Simulation summary

- bare amorphous InGaZnO4, C atom (bonded to 3 H and C; C-C 1.52 Å) of intact adsorbed SiH3(NiPr2), coverage 0.86 per nm²: PBEsol ΔSCF on r2SCAN+rVV10 geometries (remark: not checked against measurements; one small patch, and a learned potential made the glass; partly dissociated, with a bond stretched by over 18%; at best metastable, as a reacted form is lower; a bond of the surface opens) C 1s core-level shift with respect to C bound to 3 H and another C in gaseous SiH3(NiPr2) 0.71 eV
- diamond cubic Si [Fd-3m], interstitial Si, charge 0, Cs but nearly C2v symmetry, atom: the defect's Si, with 6 Si as neighbours: DFT (r2SCAN) (remark: the structure may be metastable in r2SCAN) maximum eigenvalue of the atom's 3×3 on-site Hessian block (all other atoms frozen) 14.5 eV/Å², on-site force constant along the intermediate principal axis (all other atoms fixed) 7.66 eV/Å², on-site force constant along the softest direction (all other atoms fixed) 4.95 eV/Å²
- Ru(10-11): cyclo[CCHCHCHCH]* → cyclo[CCCHCHCH]* + H*: RPBE//rev-vdW-DF2 E_TS − E_IS, with the adsorbed reactant as initial state 0.61 eV
- α-AlF3(11-20), reaction AlH* + F* + SiH4(g) → AlH2* + SiH3F(g) at a top Al atom (originally bonded to 5 F), 1.39 nm² cell: RPBE//r2SCAN+rVV10 (remark: not checked against measurements) reaction energy of the ligand's uptake 0.89 eV
- β-Si3N4(0001) with 6.0 F and 6.0 NH per nm², O atom (in C4H12HfO4; bonded to C and Hf; accepting an H bond from N) of reacted Hf(OMe)4 (turned into C4H12FHfO4 (with F from the slab, on Si)), coverage 0.67 per nm²: r2SCAN ΔSCF on r2SCAN+rVV10 geometries (remark: its lab check passed, but had no case like this; other products may be lower) O 1s binding energy (referenced to the vacuum level of the adsorbate-free surface, calibrated to one measured line) 536.55 eV
- amorphous oxide of In and Zn in the atomic ratio 1:2, O atom (bonded to 1 In and 2 Zn; to 2 In and 2 Zn without the defect; 1.59 Å from the defect) at interstitial H (charge -1; as a hydroxyl; nearest metals In at 2.6 Å, Zn at 2.7 Å, In at 2.8 Å, Zn at 2.8 Å and Zn at 2.9 Å): HSE06 on r2SCAN geometries (remark: such values missed their lab check; a learned potential made the glass; metals trap two of the electrons, and in HSE06 such forms are almost never as stable as charge +1; includes a lasting rearrangement of the glass) C_Q(¹⁷O) -2.95 MHz
- dissociation step *RhCl(CO) → *RhCl + *CO on O/Rh(111) with 7.9 O atoms per nm² already on the surface, 1.01 nm² cell: r2SCAN+rVV10//rev-vdW-DF2 (remark: the same calculation in rev-vdW-DF2 missed its lab check on clean surfaces' barriers; the layer rearranges into a higher form than its reference, and a lower one may exist; the barrier may be too high, as the path starts above the reactants' lowest state; the search may have missed a lower arrangement of the layer; the slab's lower magnetic state isn't used) E_TS − E_IS, with the adsorbed reactant as initial state 1.09 eV, reverse activation barrier from the separately adsorbed products 0.74 eV
- methylated a-SiO2 representing SiOCH, with surface densities of 2.8 nm⁻² for Si-CH3 and 1.4 nm⁻² for OH, reaction O-H* + Ru(cymene)(chd) → O-Ru(cymene)(chd·H)* (Ru(cymene)(chd) = (1,3-cyclohexadiene)(p-cymene)ruthenium) at a full inhibitor layer of bis(dimethylamino)dimethylsilane (bound by SiMe2(NMe2)2 + H* → SiC4H12N* + C2H7N; 0.7 per nm²), 1.45 nm² cell, gas at 10 Pa: transition-state theory on optB88-vdW//r2SCAN+rVV10 (remark: not checked against measurements; from a constrained structure, not a true saddle; one patch of a glass that a learned potential made; the slab may have a lower form; with estimated vibrations) Arrhenius activation energy of the reaction from the adsorbed state at 250 °C 1.78 eV, log10 k_fwd (k_fwd in s⁻¹, adsorbed reactant) at 250 °C -5.3, log k_b (base 10, backward reaction, s⁻¹) at 250 °C -1.1, log10 of the gross forward rate per site in s⁻¹ at 250 °C, not corrected for the reverse reaction -10.3
- pristine monoclinic HfO2(-111), C atom (in C2H3O2; bonded to 3 H and C) of reacted acetic acid (split into C2H3O2 (on Hf) and H (on O)), coverage 0.76 per nm²: r2SCAN ΔSCF on r2SCAN+rVV10 geometries (remark: not checked against measurements; other products may be lower) C 1s core-level shift with respect to C bound to 3 H and another C in gaseous AcOH -1.06 eV, C 1s BE shift due to initial-state effects (ref. C bound to 3 H and C in AcOH vapour) 0.16 eV, C 1s final-state shift vs. C with 3 H and one C as nearest neighbors in AcOH vapor -1.22 eV
- Ga2O3 (gallium sesquioxide) [C2/m], decohesion between adjacent (001) planes, β-gallia-type structure, axes b < c < a, β = 104°, cut between atomic planes 0.71 Å apart, with O outermost on both sides: DFT (r2SCAN) (remark: on a k-mesh that may miss the band edges) theoretical energy gap E_g with the separation across the cleavage plane rigidly increased by 1.05 Å 0.90 eV, theoretical energy gap E_g with the separation across the cleavage plane rigidly increased by 1.4 Å 0.52 eV, theoretical energy gap E_g with the separation across the cleavage plane rigidly increased by 1.9 Å 0.28 eV, theoretical energy gap E_g with the separation across the cleavage plane rigidly increased by 2.6 Å 0.21 eV, theoretical energy gap E_g with the separation across the cleavage plane rigidly increased by 3.6 Å 0.24 eV
- amorphous oxide with a metal composition of In:Ga:Zn = 3:1:2, H atom (neighbours In at 1.79 Å (which has 5 O); nearest O at 2.85 and 2.90 Å) at an O vacancy holding one H (charge +1; as H on metal; the missing O was bonded to 3 In; nearest metals In at 2.0 Å, In at 2.3 Å, In at 2.5 Å, Zn at 3.6 Å and In at 3.7 Å): HSE06 on r2SCAN geometries (remark: such values missed their lab check, which had only other elements; a learned potential made the glass) C_Q (e²qQ/h) of ²H 0.053 MHz, electric field gradient asymmetry parameter 0.08
- AlCl3 adsorbed on chlorinated α-Al2O3(0001), with 5.1 terminal Cl and 5.1 bridging OH per nm², coverage 0.73 per nm², intact: HSE06-D3//r2SCAN+rVV10 (remark: not checked against measurements; counts from the monomer, though the vapour can be largely dimers) E_ad (negative values indicate attraction to the surface) -0.87 eV
- LaPt [Cmcm]: PBEsol + Boltzmann transport (remark: the same calculation in r2SCAN missed its lab check) ρ_ph along the a axis at 295 K 16.3 μΩ-cm, phonon-limited electrical resistivity along b at 295 K 21.6 μΩ-cm, ρ_c(295 K), phonon-limited 11.7 μΩ-cm, phonon-limited electrical resistivity at 295 K, averaged over directions 15.5 μΩ-cm
- Mo3Al [Pm-3n], stoichiometric crystal: RPBE + transition-state theory with r2SCAN vibrations (remark: the same calculation in r2SCAN missed its lab check on diffusion in compounds; a lower path may exist) activation energy for net-transport (not tracer) diffusion of Al at 300 °C 6.65 eV, log10 D_Al (cm²/s) at 100 °C, net transport, not tracer -87.0, log10 D_Al (cm²/s) at 300 °C, net transport, not tracer -55.7, log10 D_Al (cm²/s) at 400 °C, net transport, not tracer -47.0
- gas-phase reaction VO(NMe2)3 → VO(NMe2)2 + NMe2: PBE0-D3(BJ) (remark: not checked against measurements) bond dissociation enthalpy (BDE) at 298 K 263.8 kJ mol⁻¹, reaction entropy change at 298 K, 1 bar 196 J/(mol K)
- W((CH3)3CN)(N(CH3)2)2 adsorbed on W(110): rev-vdW-DF2 shortest W(adsorbate)–W(surface) bond length 2.47 angstrom, d(C_ads–W_surf), shortest 2.63 angstrom, d(N_ads–W_surf), shortest 2.16 angstrom, d_max(C-C) within the adsorbate 1.54 angstrom, maximum W–N bond distance in the adsorbate 2.13 angstrom, maximum C–N bond distance in the adsorbate 1.51 angstrom
- interstitial carbon at the commensurate Ru(0001)/NiAl(110) interface, one solute atom per 0.93 nm², matched at 8:15 surface cells, rotated by 30°, Ru strained by -0.2% and -2.2%: DFT (r2SCAN) (remark: not checked against measurements; an idealized interface, with no sites tried inside the Ru; the conductor would break within itself first) E_FS^seg, bulk NiAl interstitial site to NiAl fracture surface (negative if bound) -2.13 eV
- gas-phase dissociation BCl3(NMe3)⁻ (in loosely held pieces) → BCl2(NMe3)⁻ (as loosely held pieces) + Cl: ωB97M-V//ωB97X-D3(BJ) (remark: not checked against measurements; the ion is at best metastable; a dipole-bound anion wouldn't show in this basis) reaction energy for dissociation at 0 K 4.15 eV
- the gas-phase dissociation ReMe4 → ReMe3 + CH3: r2SCAN-D4//ωB97X-D3(BJ) (remark: not checked against measurements) bond dissociation energy (BDE) at 0 K 2.57 eV
- the gas-phase reaction H2O + Si(NH2)4 → NH3 + Si(OH)(NH2)3, second reactant: a molecular model of an amino group; surface modeled: silicon nitride: transition-state theory with Eckart tunneling on r2SCAN-D4//ωB97X-D3(BJ) (remark: not checked against measurements) log10 k_HPL at 100 °C (k in cm³/molecule/s) -22.1, log10 k_HPL at 200 °C (k in cm³/molecule/s) -20.3, log10 k_HPL at 300 °C (k in cm³/molecule/s) -19.1, log10 k_HPL at 400 °C (k in cm³/molecule/s) -18.2
- amorphous Ga-Zn oxide (Ga:Zn = 2:1), Ga atom (neighbours O at 1.84, 1.85, 1.85 and 1.90 Å; nearest metal Ga at 3.03 Å; 4.43 Å from the defect) at an O vacancy (charge +1; the missing O was bonded to 3 Ga; nearest metals Ga at 1.5 Å, Ga at 2.0 Å, Ga at 2.9 Å, Zn at 3.4 Å and Ga at 3.5 Å): LAK on r2SCAN geometries (remark: a learned potential made the glass; this form is never the stable one in HSE06) local s spin magnetization inside the PAW sphere 0.003 electrons, p contribution to the atom's net spin in its projector augmented-wave (PAW) sphere 0.004 electrons, d-projected spin population within the atomic PAW sphere 0.002 electrons
- Mo((CH3)3CNH2)(NH2) adsorbed on Mo/N-terminated β-Mo2N(001): rev-vdW-DF2 (remark: this method missed its lab check) formation energy (reference phases: Mo(s), CH4(g), NH3(g), H2(g)) 1.50 eV
- the reaction N2H4* → NH2NH* + H* on Mo(110): optB88-vdW//rev-vdW-DF2 (remark: not checked against measurements) energy of reaction with all species adsorbed separately -1.24 eV
- bare Cu(111), reaction [C2H5O]* + HfCl4 → Cl* + [C2H5O]HfCl3 at a full inhibitor layer of ethanol (bound by EtOH → C2H5O* + ½ H2; 4.7 per nm²), 1.48 nm² cell: r2SCAN+rVV10 (remark: not checked against measurements; a lower path may exist; the top may be a constrained point on the way into the layer) TS energy relative to separated reactants -0.05 eV